Computed values

polar o-ZrO2 with 12.5% of the cations replaced by Sc and 3.12% of the O sites left vacant as compensation, (111) layer biaxially strained by 0%, one Zr28Sc4O62 quasirandom cell, no configurational averaging by r2SCAN+rVV10 (remark: the polar phase is strongly distorted) -> effective coordination number of Sc 6.2, mean bond length of Sc 2.136 Å, effective coordination number of Zr 6.5, mean bond length of Zr 2.140 Å, effective coordination number of O 3.4, mean bond length of O 2.141 Å